{"compound": "zirconium carbide", "space_group": "#225", "system": "under [110] uniaxial tensile stress", "method": "r2SCAN", "remark": "past the first instability in r2SCAN", "shortest Zr–C bond length at peak stress among bonds present in the unstrained crystal [angstrom]": 2.23, "longest Zr-C distance at maximum stress among pairs that are neighbours in the undeformed lattice [angstrom]": 2.70}